reaction Rh(cod)(Cp)* → Rh(cyclo[CH2CH2CHCHCH2CHCHCH])(Cp)* + H* on Rh(111) precovered with 3.8 NH per nm², 1.57 nm² cell, cod: 1,5-cyclooctadiene / harmonic transition-state theory on rev-vdW-DF2 (remark: this method missed its lab check on clean surfaces' barriers; may be too fast, as any rise to the separated fragments isn't counted) / log10 of the forward rate constant in s⁻¹ (200 °C): 7.8 / log10 of the forward rate constant in s⁻¹ (300 °C): 8.8 / log10 of the forward rate constant in s⁻¹ (400 °C): 9.5
dissociation of adsorbed SiH$_2$CH$_3$ into adsorbed CH$_3$ and adsorbed SiH$_2$ on the Ru/Si-terminated (110) surface of CsCl-type RuSi / harmonic transition-state theory on rev-vdW-DF2 (remark: this method missed its lab check on barriers) / log10 of the forward rate constant in s⁻¹ (200 °C): -0.6 / log10 of the forward rate constant in s⁻¹ (300 °C): 1.7 / log10 of the forward rate constant in s⁻¹ (400 °C): 3.3 / log10 of the backward rate constant in s⁻¹ (300 °C, per site at unit coverages): 9.3
the reaction Me-amd* + CH3OH* → HMe-amd* + CH3O* on Ru(10-15), HMe-amd: N,N'-dimethylacetamidine, Me-amd: N,N'-dimethylacetamidinate / harmonic transition-state theory on optB88-vdW//rev-vdW-DF2 (remark: the same calculation in rev-vdW-DF2 missed its lab check on barriers; no saddle, as the path falls straight to the products) / log10 of the forward rate constant in s⁻¹ (200 °C, per site at unit coverages): 8.8 / log10 of the forward rate constant in s⁻¹ (300 °C, per site at unit coverages): 9.3 / log10 of the forward rate constant in s⁻¹ (400 °C, per site at unit coverages): 9.6 / log10 of the backward rate constant in s⁻¹ (300 °C, per site at unit coverages): 7.8
Al(CH$_3$)$_3$F(a) → Al(CH$_3$)$_3$(a) + F(a) on the Mo(111) facet / harmonic transition-state theory on RPBE//rev-vdW-DF2 (remark: the saddle is mainly another motion than the bond's breaking) / log10 of the forward rate constant in s⁻¹ (200 °C): 9.0 / log10 of the forward rate constant in s⁻¹ (300 °C): 9.6 / log10 of the forward rate constant in s⁻¹ (400 °C): 9.9 / log10 of the backward rate constant in s⁻¹ (300 °C, per site at unit coverages): 0.9
the reaction CH3C(C)NCHC* → CH2C(C)NCHC* + H* on Ni(111) / harmonic transition-state theory on rev-vdW-DF2 (remark: this method missed its lab check on barriers) / log10 of the forward rate constant in s⁻¹ (200 °C): 0.3 / log10 of the forward rate constant in s⁻¹ (300 °C): 2.3 / log10 of the forward rate constant in s⁻¹ (400 °C): 3.8 / log10 of the backward rate constant in s⁻¹ (300 °C, per site at unit coverages): 7.1
reaction Al(CH3)3* → Al(CH3)2* + CH3* on Al/Ni-terminated NiAl(110) precovered with 1.2 acac per nm², 1.64 nm² cell, acac: acetylacetonate / harmonic transition-state theory on rev-vdW-DF2 (remark: this method missed its lab check on clean surfaces' barriers; may be too fast, as any rise to the separated fragments isn't counted) / log10 of the forward rate constant in s⁻¹ (200 °C): 12.1 / log10 of the forward rate constant in s⁻¹ (300 °C): 12.3 / log10 of the forward rate constant in s⁻¹ (400 °C): 12.5 / log10 of the reaction probability per collision from the gas (300 °C, if the layer doesn't block it): 0.0
reaction Ni(tmeda)Cl2* → Ni(CH3N(CH2)CH2CH2N(CH3)CH3)Cl2* + H* on Ni/Si-terminated NiSi(111) precovered with 2.6 Si per nm², 1.54 nm² cell, tmeda: tetramethylethylenediamine / harmonic transition-state theory on RPBE//rev-vdW-DF2 (remark: an adsorbed state may be short-lived; may be too fast, as any rise to the separated fragments isn't counted; may be bound too weakly, as this method favours another spin) / log10 of the forward rate constant in s⁻¹ (200 °C): -4.8 / log10 of the forward rate constant in s⁻¹ (300 °C): -1.6 / log10 of the forward rate constant in s⁻¹ (400 °C): 0.8
reaction Ir(Me-amd)(CO)2* + H* → Ir(CO)2* + HMe-amd* on Al/Ir-terminated IrAl(110), HMe-amd: N,N'-dimethylacetamidine, Me-amd: N,N'-dimethylacetamidinate / harmonic transition-state theory on optB88-vdW//rev-vdW-DF2 (remark: the same calculation in rev-vdW-DF2 missed its lab check on barriers; the saddle is only one stage's, and another may be higher; DFT didn't follow the whole path) / log10 of the forward rate constant in s⁻¹ (200 °C, per site at unit coverages): 1.9 / log10 of the forward rate constant in s⁻¹ (300 °C, per site at unit coverages): 3.8 / log10 of the forward rate constant in s⁻¹ (400 °C, per site at unit coverages): 5.1 / log10 of the backward rate constant in s⁻¹ (300 °C, per site at unit coverages): 5.9
Ta(NH$_3$)F$_3$* → Ta(NH$_2$)(HF)F$_2$* on the N-terminated ε-TaN(10-11) surface / harmonic transition-state theory on RPBE//rev-vdW-DF2 (remark: the saddle has no imaginary mode on a rigid slab; a lower path, on which other bonds change too, may exist) / log10 of the forward rate constant in s⁻¹ (200 °C): -7.4 / log10 of the forward rate constant in s⁻¹ (300 °C): -3.8 / log10 of the forward rate constant in s⁻¹ (400 °C): -1.3 / log10 of the backward rate constant in s⁻¹ (300 °C): 6.7
AlCl₂F* ⟶ AlClF* + Cl* at the Al-terminated (110) facet of γ-phase TiAl / harmonic transition-state theory on optB88-vdW//rev-vdW-DF2 (remark: the same calculation in rev-vdW-DF2 missed its lab check on barriers) / log10 of the forward rate constant in s⁻¹ (200 °C): 9.5 / log10 of the forward rate constant in s⁻¹ (300 °C): 10.1 / log10 of the forward rate constant in s⁻¹ (400 °C): 10.5 / log10 of the backward rate constant in s⁻¹ (300 °C, per site at unit coverages): 11.8 / log10 of the reaction probability per collision from the gas (300 °C): 0.0
ligand detachment step on NiSi$_2$(111) with Si termination (Ni(CH$_3$N(CH$_3$)CH$_2$CHN(CH$_3$)CH$_3$)Cl$_2$* → NiCl$_2$* + CH$_3$N(CH$_3$)CH$_2$CHN(CH$_3$)CH$_3$*) / harmonic transition-state theory on RPBE//rev-vdW-DF2 (remark: the path may rise further; only an estimate, as no saddle converged) / log10 of the forward rate constant in s⁻¹ (200 °C): 12.3 / log10 of the forward rate constant in s⁻¹ (300 °C): 12.3 / log10 of the forward rate constant in s⁻¹ (400 °C): 12.3 / log10 of the backward rate constant in s⁻¹ (300 °C, per site at unit coverages): -2.5
AlClF* → AlCl* + F* on the Al-terminated Al$_3$Ta(110) surface / harmonic transition-state theory on rev-vdW-DF2 (remark: this method missed its lab check on barriers) / log10 of the forward rate constant in s⁻¹ (200 °C): 6.2 / log10 of the forward rate constant in s⁻¹ (300 °C): 7.4 / log10 of the forward rate constant in s⁻¹ (400 °C): 8.2 / log10 of the backward rate constant in s⁻¹ (300 °C, per site at unit coverages): 13.0
the reaction MoO2NCl* → MoO2N* + Cl* on Mo/N-terminated β-Mo2N(001) / harmonic transition-state theory on rev-vdW-DF2 (remark: this method missed its lab check on barriers) / log10 of the forward rate constant in s⁻¹ (200 °C): 11.5 / log10 of the forward rate constant in s⁻¹ (300 °C): 11.7 / log10 of the forward rate constant in s⁻¹ (400 °C): 11.9 / log10 of the backward rate constant in s⁻¹ (300 °C, per site at unit coverages): 9.3
CH3NCC(CH2)O* decomposition to CH3NC* + CH2CO* on an Ni-terminated δ-Ni2Si(100) slab with axes labelled so that b < a < c / harmonic transition-state theory on rev-vdW-DF2 (remark: this method missed its lab check on barriers) / log10 of the forward rate constant in s⁻¹ (200 °C): 4.4 / log10 of the forward rate constant in s⁻¹ (300 °C): 6.3 / log10 of the forward rate constant in s⁻¹ (400 °C): 7.6 / log10 of the backward rate constant in s⁻¹ (300 °C, per site at unit coverages): 5.6
the reaction BHF* → BH* + F* on Ir(111) / harmonic transition-state theory on r2SCAN+rVV10//rev-vdW-DF2 (remark: the same calculation in rev-vdW-DF2 missed its lab check on barriers; only an estimate, as no saddle converged) / log10 of the forward rate constant in s⁻¹ (200 °C): 4.0 / log10 of the forward rate constant in s⁻¹ (300 °C): 5.4 / log10 of the forward rate constant in s⁻¹ (400 °C): 6.4 / log10 of the backward rate constant in s⁻¹ (300 °C, per site at unit coverages): 9.4
SiI$_2$N(CH$_3$)$_2$* dissociation to N(CH$_3$)$_2$* + SiI$_2$* on Mo$_3$Si(110)-Si / harmonic transition-state theory on r2SCAN+rVV10//rev-vdW-DF2 (remark: the same calculation in rev-vdW-DF2 missed its lab check on barriers) / log10 of the forward rate constant in s⁻¹ (200 °C): 3.8 / log10 of the forward rate constant in s⁻¹ (300 °C): 5.2 / log10 of the forward rate constant in s⁻¹ (400 °C): 6.1 / log10 of the backward rate constant in s⁻¹ (300 °C, per site at unit coverages): 8.8
CH$_2$CHC(ads) → CHCHC(ads) + H(ads) on TiN(100) with mixed N/Ti termination / harmonic transition-state theory on optB88-vdW//rev-vdW-DF2 (remark: the same calculation in rev-vdW-DF2 missed its lab check on barriers) / log10 of the forward rate constant in s⁻¹ (200 °C): 0.1 / log10 of the forward rate constant in s⁻¹ (300 °C): 2.3 / log10 of the forward rate constant in s⁻¹ (400 °C): 3.9 / log10 of the backward rate constant in s⁻¹ (300 °C, per site at unit coverages): 8.9
the reaction PtCl2* → PtCl* + Cl* on Si-terminated PtSi(011) (axes b < a < c) / harmonic transition-state theory on optB88-vdW//rev-vdW-DF2 (remark: the same calculation in rev-vdW-DF2 missed its lab check on barriers; the surface itself rearranges) / log10 of the forward rate constant in s⁻¹ (200 °C): 8.2 / log10 of the forward rate constant in s⁻¹ (300 °C): 8.9 / log10 of the forward rate constant in s⁻¹ (400 °C): 9.4 / log10 of the backward rate constant in s⁻¹ (300 °C, per site at unit coverages): 3.5
the reaction SiHOCH(CH2N(CH3)2)(CH3)* → dmap* + SiH* on Cu(111), dmap: 1-dimethylamino-2-propoxide / harmonic transition-state theory on r2SCAN+rVV10//rev-vdW-DF2 (remark: the same calculation in rev-vdW-DF2 missed its lab check on barriers) / log10 of the forward rate constant in s⁻¹ (200 °C): 1.5 / log10 of the forward rate constant in s⁻¹ (300 °C): 3.4 / log10 of the forward rate constant in s⁻¹ (400 °C): 4.8 / log10 of the backward rate constant in s⁻¹ (300 °C, per site at unit coverages): 7.6
H atom transfer from adsorbed MoO(OH)Cl$_2$ to the Si-terminated (112) surface of tetragonal MoSi$_2$, leaving MoO$_2$Cl$_2$* / harmonic transition-state theory on RPBE//rev-vdW-DF2 / log10 of the forward rate constant in s⁻¹ (200 °C): 0.3 / log10 of the forward rate constant in s⁻¹ (300 °C): 2.6 / log10 of the forward rate constant in s⁻¹ (400 °C): 4.2 / log10 of the backward rate constant in s⁻¹ (300 °C, per site at unit coverages): -1.1
the reaction Ti(N(CH3)2)2Cl2* → Ti(N(CH3)2)2Cl* + Cl* on Si-terminated C54-TiSi2(111) / harmonic transition-state theory on r2SCAN+rVV10//rev-vdW-DF2 (remark: the same calculation in rev-vdW-DF2 missed its lab check on barriers) / log10 of the forward rate constant in s⁻¹ (200 °C): 3.0 / log10 of the forward rate constant in s⁻¹ (300 °C): 4.8 / log10 of the forward rate constant in s⁻¹ (400 °C): 6.0 / log10 of the backward rate constant in s⁻¹ (300 °C, per site at unit coverages): 8.5 / log10 of the reaction probability per collision from the gas (300 °C): -1.2